Calculated properties

r²SCAN-D4//PBE0-D3(BJ) run on gas-phase reaction NbF5(OH2) → NbF5 + H2O (remark: not checked against measurements) finished: DH_298 (bond dissociation enthalpy) = 78.2 kJ/mol
HSE06 run on zinc blende BAs, interstitial F atom finished: nearest-neighbour distance dNN of F (neighbour: B), charge +1 = 1.44 angstrom, nearest-neighbour distance dNN of F (neighbour: B), charge 0 = 1.42 angstrom
transition-state theory on ωB97M-V//r²SCAN+rVV10 run on methylated amorphous SiO2 with 2.8 Si-CH3/nm² and 1.4 OH/nm² (model of SiOCH), reaction O-H* + HfCl4 → O-HfCl3* + HCl at a full inhibitor layer of bis(dimethylamino)dimethylsilane (bound by SiMe2(NMe2)2 + H* → SiC4H12N* + C2H7N; 0.7 per nm²), 1.45 nm² periodic slab, gas held at 10 Pa (remark: not checked against measurements; one patch of a glass that a learned potential made; the slab may have a lower form; with estimated vibrations) finished: kB T² d ln k/dT for the reaction from the adsorbed state at 250 °C = 0.61 eV, log10 of the rate constant from the adsorbed state in s⁻¹ at 250 °C = 6.7, base-10 logarithm of the reverse rate coefficient in s⁻¹ at 250 °C = 8.3, Arrhenius activation energy for desorption of the gaseous product at 250 °C = 0.27 eV, 250 °C desorption rate constant of the gaseous product, as log10(k/s⁻¹) = 11.4, base-10 logarithm of the reactive sticking coefficient, 250 °C = -5.7
r²SCAN run on sinoite (Si2N2O), interstitial Cu atom, ground-state configuration along the migration path (remark: not checked against measurements) finished: relaxation volume (charge state +1, electron reservoir at the VBM) = -8.6 Å³, relaxation volume of the defect with charge +1, electron chemical potential at the CBM = 2.1 Å³